Computed values

Task: estimate the the study of a defect (r2SCAN, against HSE06's band edges) result for Zr on the Sb site in Ag3SbS4 [#31].
Answer: formation energy of the defect with the Fermi level at mid-gap, under growth conditions that favour it 1.31 eV

Q: What does the study of a defect (r2SCAN, against HSE06's band edges) give for Cu at an interstitial site in Cd5ZnO6 [#12]?
A: The formation energy of the defect with the Fermi level at mid-gap, under growth conditions that favour it is 0.80 eV and the formation energy of the interstitial with the Fermi level at midgap, referenced to the pure element is 0.80 eV.

Task: estimate the the study of a defect (r2SCAN+rVV10, against HSE06's band edges) result for Au at an interstitial site in BiIn3S4 [#9].
Answer: formation energy of the defect with the Fermi level at mid-gap, under growth conditions that favour it 0.37 eV and formation energy of the interstitial with the Fermi level at midgap, referenced to the pure element 0.27 eV

Task: estimate the the study of a defect (r2SCAN+rVV10, against HSE06's band edges) result for Sb on the Se site in 3R-MoSe2.
Answer: formation energy of the defect with the Fermi level at mid-gap, under growth conditions that favour it 0.55 eV

Task: estimate the the study of a defect (r2SCAN, against HSE06's band edges) result for Zn on Bi's site in Bi2MoO6 [Aea2].
Answer: formation energy of the defect with the Fermi level at mid-gap, under growth conditions that favour it 1.45 eV

Task: estimate the the study of a defect (r2SCAN, against HSE06's band edges, with one trapped carrier's self-interaction removed) result for P at an interstitial site in CaIrO3-type MgGeO3.
Answer: formation energy of the defect with the Fermi level at mid-gap, under growth conditions that favour it 4.42 eV

Q: What does the study of a defect (r2SCAN, against HSE06's band edges, with one trapped carrier's self-interaction removed) give for interstitial Mg in Y2MoO6 [C2/c]?
A: The formation energy of the defect with the Fermi level at mid-gap, under growth conditions that favour it is 0.98 eV and the formation energy of the interstitial with the Fermi level at midgap, referenced to the pure element is -2.34 eV.

Task: estimate the the study of a defect (r2SCAN, against HSE06's band edges) result for Pt on the Y site in β-YF3.
Answer: formation energy of the defect with the Fermi level at mid-gap, under growth conditions that favour it 1.31 eV

Task: estimate the the study of a defect (r2SCAN+rVV10, against HSE06's band edges) result for O on the N site in Ba2ZnN2 [#139].
Answer: formation energy of the defect with the Fermi level at mid-gap, under growth conditions that favour it 0.41 eV

Q: What does the study of a defect (r2SCAN, against HSE06's band edges) give for Ga on the Si site in monoclinic Cu2SiS3?
A: The formation energy of the defect with the Fermi level at mid-gap, under growth conditions that favour it is -0.02 eV.

Q: What does the study of a defect (r2SCAN, against HSE06's band edges) give for Cr on the Tl site in CsTlF4 [#57]?
A: The formation energy of the defect with the Fermi level at mid-gap, under growth conditions that favour it is -0.08 eV.

Q: What does the study of a defect (r2SCAN, against HSE06's band edges) give for Pd on the Cu site in Cu3In2GaSe6 [#5]?
A: The formation energy of the defect with the Fermi level at mid-gap, under growth conditions that favour it is 1.02 eV.

Q: What does the study of a defect (r2SCAN+rVV10, against HSE06's band edges, with one trapped carrier's self-interaction removed) give for Cu on the Cd site in Ag2CdSiSe3S [#8]?
A: The formation energy of the defect with the Fermi level at mid-gap, under growth conditions that favour it is 0.13 eV and the defect formation energy at mid-gap on the lowest-energy site under the most favorable growth conditions is 0.13 eV.

Q: What does the study of a defect (r2SCAN+rVV10, against HSE06's band edges, with one trapped carrier's self-interaction removed) give for Cu on Mg's site in MgCdTe2 [P-4m2]?
A: The formation energy of the defect with the Fermi level at mid-gap, under growth conditions that favour it is 0.37 eV.

Q: What does the study of a defect (r2SCAN, against HSE06's band edges) give for Ge on the O site in antiperovskite Ca3SnO?
A: The formation energy of the defect with the Fermi level at mid-gap, under growth conditions that favour it is 3.73 eV.

Task: estimate the the study of a defect (r2SCAN, against HSE06's band edges) result for N at an interstitial site in Ca4Ta6O19 [#197].
Answer: formation energy of the defect with the Fermi level at mid-gap, under growth conditions that favour it 2.80 eV and formation energy of the interstitial with the Fermi level at midgap, referenced to the pure element 1.77 eV

Task: estimate the the study of a defect (r2SCAN+rVV10, against HSE06's band edges) result for Br at an interstitial site in ordered CdTe0.875Se0.125 [#216].
Answer: formation energy of the defect with the Fermi level at mid-gap, under growth conditions that favour it 2.07 eV and formation energy of the interstitial with the Fermi level at midgap, referenced to the pure element 0.99 eV

Task: estimate the the study of a defect (r2SCAN, against HSE06's band edges) result for Mn on Si's site in 2H-SiC [P63mc].
Answer: formation energy of the defect with the Fermi level at mid-gap, under growth conditions that favour it 2.59 eV

Task: estimate the the study of a defect (r2SCAN+rVV10, against HSE06's band edges) result for interstitial Co in SnGeTe2 [Pm].
Answer: formation energy of the defect with the Fermi level at mid-gap, under growth conditions that favour it 1.62 eV and formation energy of the interstitial with the Fermi level at midgap, referenced to the pure element 1.16 eV

Q: What does the study of a defect (r2SCAN, against HSE06's band edges) give for Se on the Si site in pure-silica zeolite A (SiO2)?
A: The formation energy of the defect with the Fermi level at mid-gap, under growth conditions that favour it is 1.90 eV.

Q: What does the study of a defect (r2SCAN, against HSE06's band edges) give for Tl on the Zn site in CuZn2GaTe4 [#121]?
A: The formation energy of the defect with the Fermi level at mid-gap, under growth conditions that favour it is 1.02 eV.

Q: What does the study of a defect (r2SCAN, against HSE06's band edges) give for Se at an interstitial site in Sr2SnO4 [#64]?
A: The formation energy of the defect with the Fermi level at mid-gap, under growth conditions that favour it is 3.59 eV and the formation energy of the interstitial with the Fermi level at midgap, referenced to the pure element is 3.08 eV.

Q: What does the study of a defect (r2SCAN, against HSE06's band edges) give for Ge on Bi's site in BiNbO4 [Pnna]?
A: The formation energy of the defect with the Fermi level at mid-gap, under growth conditions that favour it is 1.45 eV.

Task: estimate the the study of a defect (r2SCAN, against HSE06's band edges) result for P at an interstitial site in Ag3NSeO3 [#161].
Answer: formation energy of the defect with the Fermi level at mid-gap, under growth conditions that favour it 3.49 eV and formation energy of the interstitial with the Fermi level at midgap, referenced to the pure element -2.87 eV